| crystal | symmetry | functional | d$_{interlayer}$ (bulk) [Å] | shortest interlayer contact [Å] |
|---|---|---|---|---|
| LaSe$_{3}$ | Cmcm | r2SCAN+rVV10 | 12.57 | 4.05 |
| VGa$_{2}$Br$_{2}$Cl$_{6}$ | P$\bar{3}$ | r2SCAN+U+rVV10 | 10.61 | 3.87 |
| PtCoSe$_{4}$ | P2/m | r2SCAN+rVV10 | 5.01 | 3.17 |
| Mo$_{6}$InTe$_{6}$ | C2/m | r2SCAN+rVV10 | 7.46 | 3.94 |
| Ba3Pt | Cmcm | r2SCAN+rVV10 | 7.39 | 4.61 |
| CuBi | Pmma | r2SCAN+rVV10 | 8.02 | 3.96 |
| C6H8O4Zn | P-1 | r2SCAN+rVV10 | 10.91 | 2.37 |
| RhBaB | P4/nmm | r2SCAN+rVV10 | 9.63 | 4.98 |
| Zr$_{2}$PdSe$_{6}$ | C2/m | r2SCAN+rVV10 | 6.52 | 3.56 |
| AmAl$_{2}$Br$_{8}$ | P2/c | r2SCAN+rVV10 | 7.12 | 3.87 |
| NpK$_{2}$I$_{6}$ | R$\bar{3}$ | r2SCAN+rVV10 | 6.60 | 4.07 |
| SnAgAsSe$_{3}$ | P2$_{1}$/m | r2SCAN+rVV10 | 8.04 | 2.95 |
| SnSiP | Cmcm | r2SCAN+rVV10 | 9.48 | 3.39 |
| Ir$_{2}$Se$_{2}$BrCl | Pmm2 | r2SCAN+rVV10 | 7.43 | 3.60 |
| Sc$_{2}$SeSBr$_{2}$ | Pmm2 | r2SCAN+rVV10 | 7.85 | 3.84 |
| NbCo$_{2}$S$_{3}$ | P2$_{1}$/m | r2SCAN+rVV10 | 5.75 | 3.52 |
| Bi$_{3}$Ca$_{7}$O$_{2}$ | Cmmm | r2SCAN+rVV10 | 13.16 | 3.62 |
| BaCa2Ir | Cmcm | r2SCAN+rVV10 | 6.59 | 4.14 |
| C$_{13}$H$_{10}$Ag$_{3}$As$_{2}$NO$_{5}$ | P$\bar{1}$ | r2SCAN+rVV10 | 12.65 | 2.26 |
| InVBF$_{6}$ | P1 | r2SCAN+U+rVV10 | 5.93 | 3.22 |
| CoRhTe4 | P2/m | r2SCAN+rVV10 | 5.49 | 3.52 |
| Lu(OH)2Br | P21/m | r2SCAN+rVV10 | 6.60 | 2.62 |
| V$_{2}$NbTe$_{6}$ | C2/m | r2SCAN+rVV10 | 6.57 | 3.65 |
| BiAg$_{2}$Te$_{3}$ | P2$_{1}$/m | r2SCAN+rVV10 | 6.38 | 3.33 |